| Formula | Space group | System | Theory | Remark | Result | measured |
|---|---|---|---|---|---|---|
| Mg₆CdAl | P4/mmm, No. 123 | lattice parameters set to Mg₆InAl values | DFT-r2SCAN | - | density of states within about 0.2 eV of the Fermi energy 0.372 states/eV per atom | - |
| Ni₅Pd | P4/mmm, No. 123 | FM ordering | DFT-HSE06 | - | density of states within about 0.2 eV of the Fermi energy 0.463 states/eV per atom; spin polarization near the Fermi level -54.41 %; highest spin magnetic moment among all atomic sites 1.054 μB | - |
| Ti₂SnSe₆ | P3̄1m, No. 162 | pressure: 1 GPa | r2SCAN+D3(BJ) | - | density of states within about 0.2 eV of the Fermi energy 0.216 states/eV per atom | - |
| VRuCoNi | Pmmm, No. 47 | lattice parameters set to VRuCoPt values | DFT (LDA) | - | density of states within about 0.2 eV of the Fermi energy 1.120 states/eV per atom; average Fermi velocity 2.440 10⁵ m/s; spin polarization near the Fermi level -3.09 %; highest spin magnetic moment among all atomic sites 0.775 μB | - |
| CoAl8 | I4/mmm | - | DFT-HSE06 | - | density of states within about 0.2 eV of the Fermi energy 0.443 states/eV per atom | - |
| Ag₇Zn₃ | C2/m, No. 12 | - | DFT-HSE06 | - | density of states within about 0.2 eV of the Fermi energy 0.217 states/eV per atom | - |
| Sc₃Ti₂N₄ | R3̄m, No. 166 | lattice parameters set to Sc₃Zr₂N₄ values | DFT-PBEsol | - | density of states within about 0.2 eV of the Fermi energy 0.453 states/eV per atom | - |
| SrCd₂Hg₆ | Immm, No. 71 | - | DFT-r2SCAN | - | density of states within about 0.2 eV of the Fermi energy 0.337 states/eV per atom | - |
| Pb₅Bi₂OSe | P4/mmm, No. 123 | lattice parameters set to Ba₅Bi₂OSe values | SG4 | - | density of states within about 0.2 eV of the Fermi energy 0.230 states/eV per atom | - |
| ordered Ge₀.₁₂₅Si₀.₈₇₅ | R3̄m, No. 166 | ε_biax = +0.8% in the (0001) plane | DFT (LDA) | - | density of states within about 0.2 eV of the Fermi energy 0.448 states/eV per atom; strain energy Es 1.441 meV/atom; avg. in-plane stress (+ = tension) 1.320 GPa | - |
| MgTlO₆Br | P312, No. 149 | lattice parameters set to MgTlO₆I values | DFT-PBEsol | - | density of states within about 0.2 eV of the Fermi energy 0.524 states/eV per atom; G_VRH 33.40 GPa; isotropic Young's modulus in the Voigt–Reuss–Hill (VRH) scheme 89.04 GPa; single-crystal elastic constant C11 175.7 GPa; single-crystal elastic constant C12 71.18 GPa; single-crystal elastic constant C13 44.81 GPa | - |
| CeIr₃B | Pm3̄m, No. 221 | biaxially strained by -2.4% in the (001) plane, cell otherwise fixed | DFT-r2SCAN | - | density of states within about 0.2 eV of the Fermi energy 1.011 states/eV per atom; spin polarization near the Fermi level 73.90 %; highest spin magnetic moment among all atomic sites 0.349 μB | - |
| CaIrPb₂ | Cmcm, No. 63 | ε_biax = -1% in the (001) plane | DFT-HSE06 | - | density of states within about 0.2 eV of the Fermi energy 0.382 states/eV per atom; strain energy Es 1.344 meV/atom; avg. in-plane stress (+ = tension) -0.951 GPa | - |
| Ta₅AlC₂ | P6̄m2, No. 187 | lattice parameters set to Hf₅AlC₂ values | DFT-PBEsol | - | density of states within about 0.2 eV of the Fermi energy 0.729 states/eV per atom | - |
| Mn₈Sn | I4/mmm, No. 139 | - | r2SCAN+SOC | - | density of states within about 0.2 eV of the Fermi energy 1.004 states/eV per atom | - |
| rhombohedral P | - | ε_[11̄00] = +0.5%, uniaxial | r2SCAN+D3(BJ) | - | density of states within about 0.2 eV of the Fermi energy 0.146 states/eV per atom; strain energy Es 0.132 meV/atom; uniaxial stress (tension positive) 0.653 GPa; average Fermi velocity 6.359 10⁵ m/s | - |
| PuGa | I4/mmm | - | DFT-HSE06 | - | density of states within about 0.2 eV of the Fermi energy 0.520 states/eV per atom; spin polarization near the Fermi level 54.88 %; highest spin magnetic moment among all atomic sites 5.017 μB | - |
| NpMn₂ | Fd3̄m, No. 227 | - | DFT-PBEsol | doubtful | density of states within about 0.2 eV of the Fermi energy 2.078 states/eV per atom; spin polarization near the Fermi level -5.34 %; highest spin magnetic moment among all atomic sites 1.946 μB | NpMn2 (Laves phase, Fd-3m): ordered moment 0.3 μB (polycrystal, for Np, 5 K, approximate, in applied field, neutron diffraction) |
| TmZnAl | P6₃/mmc, No. 194 | - | optPBE-vdW | - | density of states within about 0.2 eV of the Fermi energy 2.854 states/eV per atom; spin polarization near the Fermi level -82.41 %; highest spin magnetic moment among all atomic sites 1.330 μB | - |
| NiRh₂Ti₃ | P3̄m1, No. 164 | - | DFT-r2SCAN | - | density of states within about 0.2 eV of the Fermi energy 1.111 states/eV per atom | - |
| MnFe₂Al | F4̄3m, No. 216 | - | LDA (VWN) | not the ground state | density of states within about 0.2 eV of the Fermi energy 1.076 states/eV per atom; average Fermi velocity 1.849 10⁵ m/s; spin polarization near the Fermi level -47.48 %; highest spin magnetic moment among all atomic sites 2.577 μB | - |
| IrCoCu₂Al₆ | P3m1, No. 156 | - | SCAN | - | density of states within about 0.2 eV of the Fermi energy 0.246 states/eV per atom | - |
| VZrCN | R3m, No. 160 | - | DFT (LDA) | - | density of states within about 0.2 eV of the Fermi energy 0.458 states/eV per atom; average Fermi velocity 3.929 10⁵ m/s | - |
| ZnSe | Fm-3m | - | HSE06+D3(BJ) | - | density of states within about 0.2 eV of the Fermi energy 0.152 states/eV per atom; average Fermi velocity 3.894 10⁵ m/s | - |